Simulation summary

[r2SCAN+rVV10] single palladium adatom at an A-type step, with its square microfacet, on Al(111) (remark: the adatom is metastable, as it's lower once it enters or rearranges the surface): closest Al contact distance at the base of the step = 2.43 angstrom, absolute Hirshfeld spin magnetic moment at the base of the step = 0.00 μ_B